Calculated properties

| crystal | space group | method | Cr spin moment [μ_B] |
|---|---|---|---|
| chromium heminitride | P-31m | revPBE+D3 | 0.71 |